DFT results

amorphous HfF₄, ligand transfer F* + HCOOH → HCOO* + HF, which hands HCOO to a top Hf atom (originally bonded to 6 F), 1.39 nm² cell; rev-vdW-DF2//r2SCAN+rVV10 (remark: not checked against measurements; one site of one small amorphous model); adsorption energy before reaction (negative if bound): -1.38 eV; reaction energy (from the separated reactants to the separated products): -0.13 eV; reaction energy (from the separated reactants to the adsorbed products, before desorption): -0.42 eV; desorption energy of the gaseous product: 0.29 eV; reaction energy (from the separated reactants to the separated products, in the surface's lowest form found): -0.23 eV
α-aluminum(III) oxide in No. 167, Cl_O-Cl_O associate, charge +1, spin 1/2, about C1 symmetry, nucleus: Al with 6 O at 1.93 to 2.01 Å, 2.63 Å from the atom with the most spin; DD-PBE0 on HSE06 geometries (remark: this charge is never the stable one); quadrupole coupling eQVzz/h of ²⁷Al: -4.06 MHz; net spin on the atom (in its Voronoi cell): 0.155 electrons
amorphous In-Ga oxide (In:Ga = 1:1), O atom (bonded to 3 In and 1 Ga; 3.65 Å from the defect) at an O vacancy with one H 3.2 Å away (charge -1; as H on metal; the missing O was bonded to 1 In and 2 Ga; the metals nearest to the vacant site are In at 1.7 Å, Ga at 1.7 Å, Ga at 2.2 Å, Ga at 2.6 Å and Ga at 3.5 Å); DFT (r2SCAN) (remark: not checked against measurements; a learned potential made the glass; metals trap two of the electrons, and in HSE06 such forms are almost never as stable as charge +1; includes a lasting rearrangement of the glass; without the cell's charged background, about 0.2 eV higher per unit of positive charge; with the core hole its sign may differ); initial-state O 1s binding-energy shift (relative to its element's mean in the defect-free film): 0.24 eV; initial-state O 1s binding-energy shift (relative to the same atom without the defect): -0.14 eV
amorphous In-Ga-Zn oxide (In:Ga:Zn = 3:2:1), O atom (bonded to 2 In and 1 Ga; 2.92 Å from the defect) at interstitial H (charge -1; as a hydroxyl; nearest metals Ga at 2.4 Å, Ga at 2.5 Å, In at 2.6 Å, In at 2.9 Å and Ga at 3.3 Å); HSE06 on r2SCAN geometries (remark: such values missed their lab check; a learned potential made the glass; metals trap two of the electrons, and in HSE06 such forms are almost never as stable as charge +1); quadrupole coupling C_Q of ¹⁷O: 5.95 MHz